Calculated properties

LaTiAu2Ga (I-4m2) | PET-MAD-S 1.6 (machine-learned potential) | second-order elastic constant C44 32.32 GPa | Poisson's ratio (Hill) 0.375 | longitudinal sound speed in the polycrystalline material 3.782 km s⁻¹ | polycrystalline shear wave velocity 1.692 km s⁻¹ | Debye temperature (elastic) 205.4 K
BaGa4Zn3 (P4/mmm) | PET-OMat-S (machine-learned potential) | second-order elastic constant C44 21.55 GPa | Poisson's ratio (Hill) 0.294 | longitudinal sound speed in the polycrystalline material 3.533 km s⁻¹ | polycrystalline shear wave velocity 1.907 km s⁻¹ | Debye temperature (elastic) 228.4 K
Bi3AsSe3Te3 (R3m) | PET-MAD-S 1.6+D3(BJ) (machine-learned potential) | second-order elastic constant C44 20.20 GPa | Poisson's ratio (Hill) 0.272
RbCd2BO3Cl2 (R32) | SevenNet-l3i5 (machine-learned potential) | second-order elastic constant C44 4.65 GPa | highest Γ-point phonon frequency of the simulation cell 1175 cm-1 | Poisson's ratio (Hill) 0.314 | longitudinal sound speed in the polycrystalline material 3.212 km s⁻¹ | polycrystalline shear wave velocity 1.674 km s⁻¹ | Debye temperature (elastic) 186.1 K